hexagonal FeGa2Zr6 (P-62m), lead at the gallium position, 1 in 6 by DFT (r2SCAN) -> unit-cell parameter a 7.879 angstrom, lattice parameter c 3.374 angstrom, average of the 11 shortest interatomic distances from the doping site 3.120 angstrom, change in cell volume per atom 1.894 %
C (Fd-3m), Se substituting for C, 1 in 54 by PBEsol+SOC (remark: doubtful) -> total spin moment per cell 0.309 μ_B, highest spin moment of any atom 0.040 μ_B
hexagonal PdSc6Si2 (P-62m) by hybrid DFT (HSE06) (remark: doubtful: it includes the strain energy of another functional's geometry) -> formation energy -0.65 eV atom⁻¹
rhombohedral Ca2In3Rh (R-3m), neutral indium antisite on the rhodium site, 24-atom cell, from the pure elements by DFT (r2SCAN) (remark: doubtful: the cell, or its vacuum, may be too small for this result) -> defect formation energy 0.49 eV